{"compound": "Ba2CoAuN", "space_group": "P4/mmm", "method": "r2SCAN+rVV10", "density of states within about 0.2 eV of the Fermi level [states/eV per atom]": 0.437}
{"compound": "CuHfSn", "space_group": "P63mc", "system": "using the CuTiSn cell parameters", "method": "WC", "density of states within about 0.2 eV of the Fermi level [states/eV per atom]": 0.310}
{"compound": "CuZn2Ge", "space_group": "Pmm2", "method": "LDA", "density of states within about 0.2 eV of the Fermi level [states/eV per atom]": 0.285, "mean Fermi velocity [10⁵ m/s]": 9.514}
{"compound": "NbTi", "space_group": "Cmmm", "system": "on the lattice of NbAl", "method": "LDA", "density of states within about 0.2 eV of the Fermi level [states/eV per atom]": 1.628, "mean Fermi velocity [10⁵ m/s]": 3.701}
{"compound": "TiW2TaSi4", "space_group": "Pmm2", "method": "LDA", "remark": "doubtful", "density of states within about 0.2 eV of the Fermi level [states/eV per atom]": 0.417}
{"compound": "Mg2In", "space_group": "Immm", "method": "PBEsol+D3(BJ)", "density of states within about 0.2 eV of the Fermi level [states/eV per atom]": 0.360, "mean Fermi velocity [10⁵ m/s]": 10.50}
{"compound": "Pb2Si3", "space_group": "C2/m", "method": "optB88-vdW", "density of states within about 0.2 eV of the Fermi level [states/eV per atom]": 0.087}
{"compound": "Cr2AlB", "space_group": "P63/mmc", "system": "+1.6% [11-20] uniaxial strain", "method": "r²SCAN", "density of states within about 0.2 eV of the Fermi level [states/eV per atom]": 0.774, "energy relative to the unstrained cell [meV/atom]": 2.087, "uniaxial stress, positive in tension [GPa]": 3.932}